First-principles data

1. ordered SnS1.5Se0.25Te0.25 (#156): optB88-vdW (remark: doubtful) density of states N(E) averaged over approximately E_F ± 0.4 eV 0.140 states/eV per atom
2. Ti2VMo5N4 (#25), N_i^× defect, calculated in a cell of 24 atoms: PBEsol density of states N(E) averaged over approximately E_F ± 0.4 eV 0.529 states/eV per atom
3. ScTiPd6 (P4/mmm), neutral Pd vacancy (next to 8 Pd and 4 Ti), 32-atom cell: PBEsol (remark: doubtful) density of states N(E) averaged over approximately E_F ± 0.4 eV 0.515 states/eV per atom
4. La3Pd2CuAl3 (#157): optB88-vdW density of states N(E) averaged over approximately E_F ± 0.4 eV 0.544 states/eV per atom
5. Sc8SiAs3Te4 (#166), S_Te defect (site 1 of 2), substitution level 1/8: HSE06 density of states N(E) averaged over approximately E_F ± 0.4 eV 0.312 states/eV per atom
6. Pd2AuAgSn4 (#10), Au_Ag^× defect, calculated in a cell of 32 atoms: r²SCAN density of states N(E) averaged over approximately E_F ± 0.4 eV 0.348 states/eV per atom
7. BaLaTi2O5 (#123): HSE06 density of states N(E) averaged over approximately E_F ± 0.4 eV 0.279 states/eV per atom
8. body-centered cubic molybdenum: LDA density of states N(E) averaged over approximately E_F ± 0.4 eV 0.682 states/eV per atom, G_VRH 127.0 GPa, VRH Young's modulus 332.5 GPa, elastic stiffness constant C11 505.8 GPa, elastic stiffness constant C12 182.4 GPa, elastic stiffness constant C44 108.0 GPa; vs experiment: shear modulus 125.6 GPa, Young's modulus 331 GPa (wire filament), C11 460 GPa (single crystal, 293 K, ultrasonic), C12 176 GPa (bcc, single crystal, 298 K), C44 110 GPa (bcc, single crystal, 298 K)